Simulation summary

formula & case & theory & remark & highest zone-center phonon frequency [cm⁻¹] \\
\hline
ZrS2 & sheet & PET-OMAD-S (machine-learned potential) & without LO-TO splitting & 337 \\